Computed values

Formula, Space group, System, Theory, ω at 50% κph accumulation [cm⁻¹], ω at 90% κph accumulation [cm⁻¹]
monoclinic TlTbP2Se6, P21, absolute temperature 300 K, r²SCAN+rVV10, 19, 55